First-principles data

Compound & System & Functional & Remark & Shortest adsorbate-to-substrate Si–Mo bond distance [Å] & Shortest adsorbate-to-substrate H–Mo bond distance [Å] & d_max(Si-H) within the adsorbate [Å] \\
\hline
SiH4 on N(CH3)2-precovered Mo(110) (4.5 N(CH3)2/nm²) & 1.12 nm² cell & rev-vdW-DF2 & the layer rearranges into a higher form than its reference, and a lower one may exist; an adsorbed state may be short-lived; it may split as it lands & 2.47 & 1.82 & 1.76 \\